Simulation summary

monoclinic IGZO in P2/m, Mn atom occupying a Ga lattice site, with its cations ordered, net spin 4 μB at charge 0 and 5 μB at charge -1 by DD-r2SCAN (remark: such values missed their lab check) -> E_rel (q = 0, from the q = -1 geometry) 1.50 eV, S (q = 0, from the q = -1 geometry) 32, ħΩ (charge 0, 0/-1 configuration coordinate) 43 meV, E_rel (q = -1, from the q = 0 geometry) 1.51 eV, S (q = -1, from the q = 0 geometry) 39, ħΩ (charge -1, 0/-1 configuration coordinate) 36 meV
tetragonal tungsten disilicide in I4/mmm, silicon atoms randomly occupying tungsten lattice sites, 12.2 per 100 lattice sites, or 37% of the W sites by r2SCAN on PBEsol geometries (remark: the lattice partly rebuilt itself on relaxing) -> electronic density of states at the Fermi energy, N(EF) 0.28 states/(eV atom)